crystal	system	functional	remark	result
wurtzite zinc monosulfide	wavelength: 355, thickness: 2000, diameter: 50, bias: 3, gap: HSE06, bands: semilocal, hole mobility: 280	a photodiode's simulation (drift-diffusion from r2SCAN and HSE06, with an input set by hand)	with an input set by hand	quantum efficiency η at λ = 355 nm 0.00 %; bandwidth × quantum efficiency 0.00 GHz
wurtzite cadmium monosulfide	-	a photodiode's simulation (drift-diffusion, with HSE06's gap and AMSET on r2SCAN's bands)	-	quantum efficiency η at λ = 355 nm 100 %